Calculated properties

Cs2FCl (space group R-3m) was studied in GGA-PBE, where its K_0 equals 16 GPa.
SnZrBa2O6 (space group P4/mmm) was studied in GGA-PBEsol, where its K_0 equals 158 GPa.
Within GFN1-xTB (tight binding), Ga4P2AsSb (space group P-42m) (on the lattice of In4P2AsSb) is found to have a K_0 of 27 GPa.
Within PET-MAD-S 1.6 (machine-learned potential), 2H-copper indium oxide (space group P63/mmc) is found to have a K_0 of 134 GPa.